{"compound": "KNiRhCl6", "space_group": "P312", "method": "PBEsol+DMFT", "maximum dynamically screened moment of a d shell in the paramagnetic state [μB]": 1.877, "maximum equal-time d-shell moment [μB]": 1.911}
{"compound": "AlF₆MnTl", "space_group": "P312", "system": "S at the F position (SF), on 1 of 18 sublattice sites", "method": "PBEsol+DMFT", "maximum dynamically screened moment of a d shell in the paramagnetic state [μB]": 4.920, "maximum equal-time d-shell moment [μB]": 4.928}
{"compound": "Co₃Fe₂Ga₄Hf₂Ir₄Ni", "space_group": "Fmm2", "method": "PBEsol+DMFT", "maximum dynamically screened moment of a d shell in the paramagnetic state [μB]": 2.459, "maximum equal-time d-shell moment [μB]": 2.695}
{"compound": "bcc iron", "space_group": "Im3̄m", "system": "substitutional Li (LiFe), on 1 of 32 sublattice sites", "method": "PBEsol+DMFT", "maximum dynamically screened moment of a d shell in the paramagnetic state [μB]": 1.956, "maximum equal-time d-shell moment [μB]": 2.454}
{"compound": "La2Ir2RhHg", "space_group": "C2/m", "method": "PBEsol+DMFT", "maximum dynamically screened moment of a d shell in the paramagnetic state [μB]": 0.065, "maximum equal-time d-shell moment [μB]": 1.205}
{"compound": "Y2CrMnO6", "space_group": "P21/c", "method": "PBEsol+DMFT", "remark": "not the ground state", "maximum dynamically screened moment of a d shell in the paramagnetic state [μB]": 3.843, "maximum equal-time d-shell moment [μB]": 3.925}
{"compound": "GaMn₂Zn₅", "space_group": "Pbam", "method": "PBEsol+DMFT", "maximum dynamically screened moment of a d shell in the paramagnetic state [μB]": 2.502, "maximum equal-time d-shell moment [μB]": 2.892}
{"compound": "WVS3Se", "space_group": "P3m1", "system": "neutral V vacancy (next to 3 S and 3 Se), 36-atom cell", "method": "PBEsol+DMFT", "maximum dynamically screened moment of a d shell in the paramagnetic state [μB]": 0.501, "maximum equal-time d-shell moment [μB]": 1.813}
{"compound": "BaMnP2S8", "space_group": "P-3", "system": "Si substituting for P, 1 in 6", "method": "PBEsol+DMFT", "maximum dynamically screened moment of a d shell in the paramagnetic state [μB]": 3.280, "maximum equal-time d-shell moment [μB]": 3.505}
{"compound": "CoGa₄Sc₅", "space_group": "P4/mmm", "system": "(1 1 0) face, 6.8 Å thin film", "method": "PBEsol+DMFT", "maximum dynamically screened moment of a d shell in the paramagnetic state [μB]": 0.617, "maximum equal-time d-shell moment [μB]": 1.545, "effective mass enhancement": 1.113}
{"compound": "Al₄Ir₂Mn", "space_group": "R3̄m", "method": "PBEsol+DMFT", "maximum dynamically screened moment of a d shell in the paramagnetic state [μB]": 3.095, "maximum equal-time d-shell moment [μB]": 3.316}
{"compound": "BrNb₂Pt₂S₇", "space_group": "P3m1", "system": "middle pair", "method": "PBEsol+DMFT", "maximum dynamically screened moment of a d shell in the paramagnetic state [μB]": 0.201, "maximum equal-time d-shell moment [μB]": 1.680}
{"compound": "BRh₃Zr", "space_group": "Pm3̄m", "system": "Au at the Rh position (AuRh), on 1 of 24 sublattice sites", "method": "PBEsol+DMFT", "maximum dynamically screened moment of a d shell in the paramagnetic state [μB]": 0.049, "maximum equal-time d-shell moment [μB]": 1.221}
{"compound": "BiLa₂Rh₂", "space_group": "P4/mbm", "method": "PBEsol+DMFT", "maximum dynamically screened moment of a d shell in the paramagnetic state [μB]": 0.035, "maximum equal-time d-shell moment [μB]": 1.156, "effective mass enhancement": 1.063}
{"compound": "C₂MnY", "space_group": "P6₃/mmc", "method": "PBEsol+DMFT", "maximum dynamically screened moment of a d shell in the paramagnetic state [μB]": 1.840, "maximum equal-time d-shell moment [μB]": 2.572}
{"compound": "F₅KNaNbO", "space_group": "P4/nmm", "system": "(1 0 0) face, 6.0 Å thin film", "method": "PBEsol+DMFT", "maximum dynamically screened moment of a d shell in the paramagnetic state [μB]": 0.056, "maximum equal-time d-shell moment [μB]": 1.266}